Calculated properties

compound, symmetry, system, method, remark, E_f [eV]
Ir1 Pd1 Si4 Ti2, Pm, "neutral Ti on the Ir site, 32-atom supercell, elemental reference states", DFT (r2SCAN), doubtful: it includes the strain energy of another functional's geometry, 0.01
Bi1 Br2 P2 V1, Pm, "neutral Br vacancy (2-fold site), 24-atom supercell, elemental reference states", PBE+D3(BJ), -, 1.69
Ga5 In1 N6, Cm, "neutral In on the Ga site (site 5 of 5), 36-atom supercell, elemental reference states", DFT (PBEsol), -, 1.55
InGaN2, R3m, "neutral In-on-Ga antisite, 28-atom cell, from the pure elements", PBE+D3(BJ), doubtful: it includes the strain energy of another functional's geometry, 1.14
R8 Ge, -, "neutral Ge vacancy (site 1 of 2), 32-atom supercell, elemental reference states", DFT (PBE), -, 1.23
As2 Ga1 In2 Sb1, P3m1, "neutral As self-interstitial, 36-atom supercell, elemental reference states", PET-OMat-S (machine-learned potential), -, 2.03
Ba2 Mo1 O8 Ru1 Sr2, Amm2, "neutral Ba on the Sr site (site 2 of 2), 28-atom supercell, elemental reference states", DFT (r2SCAN), doubtful: it includes the strain energy of another functional's geometry, 0.12
FePdNi2, P4/mmm, "neutral Ni-on-Fe antisite, 32-atom cell, from the pure elements", MACE-MPA-0 (machine-learned potential), -, 0.33
A15 Ti3Ir, -, "neutral Ti on the Ir site, supercell of 32 atoms, under titanium-rich conditions", DFT (r2SCAN), -, 0.78
C3 N1 V4, Pm-3m, "neutral vanadium vacancy (next to 4 C and 2 N), 32-atom supercell, elemental reference states", DFT-LDA, doubtful: it includes the strain energy of another functional's geometry, 4.03
As1 Ga2 P1, F-43m, "neutral P on the Ga site (next to 2 As and 2 P), 32-atom supercell, elemental reference states", DFT (PBEsol), -, 2.42
Ga4 N1 P3, P-4m2, "neutral P on the N site, 32-atom supercell, elemental reference states", DFT-LDA, doubtful: it includes the strain energy of another functional's geometry, -0.43
Ge1 Si7, P-43m, "neutral Si vacancy (next to 1 Ge and 3 Si), supercell of 32 atoms, under germanium-rich conditions", DFT (PBE), -, 3.47
ThSc3As4, Pm-3m, "neutral Sc vacancy, 32-atom cell, from the pure elements", MACE-MPA-0 (machine-learned potential), -, 3.55
marcasite FeS2, -, "neutral interstitial H atom, supercell of 24 atoms, under sulfur-rich conditions", r2SCAN+rVV10, doubtful: it includes the strain energy of another functional's geometry, 2.15
phi-AgIn2, -, "neutral In self-interstitial, supercell of 24 atoms, under silver-rich conditions", DFT (PBE), -, 1.28
Ti7NiSi8, Cm, "neutral Ti vacancy (site 4 of 5), 32-atom cell, from the pure elements", PET-OMAD-S (machine-learned potential), -, 3.04
NbMoN2, P-6m2, "neutral Mo-on-Nb antisite, 48-atom cell, from the pure elements", r2SCAN+D3(BJ), -, 1.83
Cd4 Se3 Te1, P3m1, "neutral Te vacancy, 32-atom supercell, elemental reference states", DFT-LDA, doubtful: it includes the strain energy of another functional's geometry, 3.18
Al1 In2 P3, P3m1, "neutral P on the Al site, 24-atom supercell, elemental reference states", DFT (PBEsol), -, 2.54
B1 Fe2, I4/mcm, "neutral B on the Fe site, supercell of 24 atoms, under iron-rich conditions", DFT (r2SCAN), doubtful: it includes the strain energy of another functional's geometry, 2.62
Ge7 Sn5, C2, "neutral Ge on the Sn site (site 2 of 3), supercell of 24 atoms, under tin-rich conditions", rev-vdW-DF2, doubtful: it includes the strain energy of another functional's geometry, -0.13
4H-SiC, -, "neutral Si self-interstitial, supercell of 32 atoms, under carbon-rich conditions", LAK, doubtful: it includes the strain energy of another functional's geometry, 11.55
Be12 Ti1, C2/m, "neutral Be vacancy (12-fold site), supercell of 26 atoms, under beryllium-rich conditions", DFT (PBE), -, 1.61